DFT results

YGa<sub>2</sub>N<sub>3</sub> (space group No. 71) by PBEsol -> CBM effective mass 0.12 m_0
MgGeSSe (space group No. 160) by mBJ (remark: doubtful) -> CBM effective mass 0.31 m_0
Y2O3 (space group P21/m), +0.75% biaxial strain in the (010) plane by PBEsol -> CBM effective mass 0.99 m_0
InGaN<sub>2</sub> (space group No. 115) by r2SCAN -> CBM effective mass 0.08 m_0
Zn<sub>3</sub>SeTe<sub>2</sub> (space group No. 156) by LDA -> CBM effective mass 0.08 m_0
Sc2O2Te (space group I4/mmm) by LAK -> CBM effective mass 1.37 m_0
orthorhombic KCNS by LAK (remark: doubtful) -> CBM effective mass 1.19 m_0
ZnN<sub>4</sub>H<sub>8</sub>Br<sub>2</sub> (space group No. 12) by PBEsol -> CBM effective mass 0.57 m_0
rock-salt RbBr, (001) plane strained biaxially by +2% by PBEsol -> CBM effective mass 0.37 m_0
CaCdZnS3 (space group P3m1) by PBE -> CBM effective mass 0.18 m_0
BeCdNCl (space group P3m1) by GLLB-SC -> CBM effective mass 0.27 m_0
Mg<sub>4</sub>SnSiO<sub>8</sub> (space group No. 216) by r2SCAN -> CBM effective mass 0.36 m_0
NaLi<sub>2</sub>CuS<sub>2</sub> (space group No. 187) by PBEsol -> CBM effective mass 0.13 m_0
21R-SiC by PBE -> CBM effective mass 0.52 m_0 [expt.: SiC (α, P63mc): electron mass 0.6 m_e (averaged effective mass)]
W<sub>2</sub>Se<sub>3</sub>Te (space group No. 44), (010) plane strained biaxially by -3.6% by PBE+D3(BJ) (remark: doubtful) -> CBM effective mass 0.35 m_0
Al<sub>4</sub>MgZnO<sub>8</sub> (space group No. 216), (111) plane strained biaxially by +1% by PBE -> CBM effective mass 0.35 m_0
SrAl<sub>2</sub>TiO<sub>6</sub> (space group No. 123) by LDA -> CBM effective mass 0.87 m_0
AlBN<sub>2</sub> (space group No. 156), (0001) plane strained biaxially by +2% by GLLB-SC -> CBM effective mass 0.38 m_0
InAl<sub>2</sub>GaSe<sub>6</sub> (space group No. 146) by LDA (remark: doubtful: the gap is so narrow that the bands may be inverted) -> CBM effective mass 0.05 m_0
GeSiN2 (space group P3m1) by LDA -> CBM effective mass 0.50 m_0
ScTaO4 (space group Cmc21) by PBE (remark: doubtful) -> CBM effective mass 2.16 m_0
Ba<sub>2</sub>ZrTiO<sub>6</sub> (space group No. 123), uniaxial ε_[001] = +1%, ε<sub>⊥</sub> = 0 by PBEsol (remark: doubtful) -> CBM effective mass 0.67 m_0
cubic K3Sb (space group Fm-3m), at 2 GPa by PBE+D3 -> CBM effective mass 0.16 m_0
Mo<sub>2</sub>SeS<sub>3</sub>, 2D form, +1.6% uniaxial strain along the shortest lattice vector by PW91 -> CBM effective mass 0.48 m_0
Mg<sub>2</sub>SnS<sub>3</sub> (space group No. 71) by PBE+D3(BJ) -> CBM effective mass 0.36 m_0
Al<sub>4</sub>Te<sub>2</sub>SeS (space group No. 156) by PBEsol+D3 -> CBM effective mass 0.43 m_0
CdPbO2, sheet, -1% biaxial strain in its plane by PBE+D3 -> CBM effective mass 0.80 m_0
Sn<sub>2</sub>SeO<sub>3</sub> (space group No. 166) by LDA -> CBM effective mass 0.27 m_0
LaSnScTiO<sub>6</sub> (space group No. 216) by AM05 -> CBM effective mass 0.90 m_0
cubic ordered Ba$_{0.5}$Sr$_{0.5}$HfO$_3$ (space group Fm$\bar{3}$m) by PBEsol -> CBM effective mass 0.45 m_0
LiSnNO (space group No. 29) by mBJ -> CBM effective mass 0.42 m_0
LaScAl2O6 (space group I-42m) by PBEsol -> CBM effective mass 1.32 m_0